{"compound": "amorphous InGaZnO4 of low density (5.24 g/cm³)", "system": "O atom (bonded to 1 Ga and 3 Zn; 3.36 Å from the defect) at an O vacancy (charge 0; the missing O was bonded to 1 In, 1 Ga and 1 Zn; nearest metals Zn at 1.7 Å, In at 1.7 Å, Ga at 2.8 Å, In at 3.1 Å and Ga at 3.3 Å)", "method": "DFT (r2SCAN)", "remark": "not checked against measurements; a learned potential made the glass; with the core hole its sign may differ", "O 1s binding energy shift in the initial-state approximation, relative to the O mean in the pristine film [eV]": 0.01, "initial-state O 1s core-level shift (CLS) from the same atom's binding energy in the pristine structure [eV]": 0.01}